DFT results

* TiSi2 (Fddd), interstitial C next to a vacancy of Si, with a the shortest axis and c the longest: r²SCAN (remark: not checked against measurements) formation energy relative to that of C on Si's site -0.18 eV, formation energy relative to the most stable C site in the extreme Ti-rich limit, where a native defect has zero formation energy 0.22 eV, formation energy relative to the most stable C site in the extreme Si-rich limit, where a native defect has zero formation energy 2.18 eV, ΔE_f relative to the most stable C site (midpoint chemical potentials) 1.13 eV